DFT results

InGaZnO4 in the amorphous phase, Ga atom (bonded to 4 O; 3.87 Å from the defect) at interstitial H (charge +1; as a hydroxyl; nearest metals Ga at 2.5 Å, In at 2.6 Å, In at 2.8 Å, Zn at 2.8 Å and Ga at 2.8 Å) by HSE06 on r2SCAN geometries (remark: such values missed their lab check; a learned potential made the glass) => nuclear quadrupole coupling constant C_Q of ⁷¹Ga -14.1 MHz